Computed values

With strained cells' levels (r2SCAN, without spin-orbit coupling), we obtain for InGa3O6 (R-3) (temperature: 300, bands: hse06, carriers: electrons, doping: 19) a CBM deformation potential E_def of 8.7 eV.